Calculated properties

[DFT-HSE06] ZB GaAs, Pt replacing Ga (Pt(Ga)), charge 0, spin 3/2, about Td symmetry, nucleus: Pt with 4 As at 2.44 Å, part of the defect and with the most spin (remark: transition-metal guests' couplings missed their lab check; the ground state is unsure; much of the isotropic part may be the PAW potential's error; the orbital term is left out, and may be large): A_iso(¹⁹⁵Pt) = -479 MHz
[r2SCAN on HSE06 geometries] alpha-Al2O3 [R-3c], Pt on Al's site, charge 0, spin 1/2, about C1 symmetry, nucleus: Pt with 6 O at 2.00 to 2.19 Å, part of the defect and with the most spin (remark: transition-metal guests' couplings missed their lab check; much of the isotropic part may be the PAW potential's error; the orbital term is left out, and may be large; in a test radical the isotropic part was over 25% off the all-electron value): A_iso(¹⁹⁵Pt) = -373 MHz
[r2SCAN on HSE06 geometries] monoclinic ZrO2 [P21/c], Pt on Zr's site, charge +2, spin 1, about C1 symmetry, nucleus: Pt with 6 O at 1.93 to 1.98 Å, part of the defect, 1.96 Å from the atom with the most spin (remark: transition-metal guests' couplings missed their lab check; a lower, rearranged state exists; much of the isotropic part may be the PAW potential's error; the orbital term is left out, and may be large; in a test radical the isotropic part was over 25% off the all-electron value): A_iso(¹⁹⁵Pt) = -416 MHz
[r2SCAN on HSE06 geometries] wurtzite AlN, Pt replacing Al (Pt(Al)), charge +1, spin 1, about C3v symmetry, nucleus: Pt with 4 N at 2.03 to 2.05 Å, part of the defect and with the most spin (remark: transition-metal guests' couplings missed their lab check; much of the isotropic part may be the PAW potential's error; the orbital term is left out, and may be large; in a test radical the isotropic part was over 25% off the all-electron value): A_iso(¹⁹⁵Pt) = -646 MHz
[PBEsol on HSE06 geometries] Si-I, Pt–Se complex (Pt(Si)–Se(Si)), charge 0, spin 1, about C3v symmetry, nucleus: Pt with 3 Si at 2.31 to 2.32 Å and 1 Se at 2.50 Å, part of the defect and with the most spin (remark: transition-metal guests' couplings missed their lab check; the ground state is unsure; a mean over unlike nuclei or directions; not a gapped ground state in this method; sensitive to the k-mesh; much of the isotropic part may be the PAW potential's error; rough, as it's sensitive to the k-mesh; the orbital term is left out, and may be large): A_iso(¹⁹⁵Pt) = -58.0 MHz
[DFT-HSE06] wurtzite GaN [P6₃mc, hexagonal], Pt replacing Ga (Pt(Ga)), charge +1, spin 1, about Cs symmetry, nucleus: Pt with 4 N at 1.99 to 2.11 Å, part of the defect and with the most spin (remark: transition-metal guests' couplings missed their lab check; the ground state is unsure; much of the isotropic part may be the PAW potential's error; the orbital term is left out, and may be large): A_iso(¹⁹⁵Pt) = -994 MHz